{"compound": "H2O on C2H5/Ru(0001) at a precoverage of 5.9 C2H5/nm²", "system": "1.02 nm² surface supercell", "method": "r²SCAN+rVV10//rev-vdW-DF2", "remark": "the same calculation in rev-vdW-DF2 missed its lab check on clean surfaces; it binds differently on the clean surface", "change in adsorption energy relative to the clean surface (positive = weaker binding) [eV]": 0.50}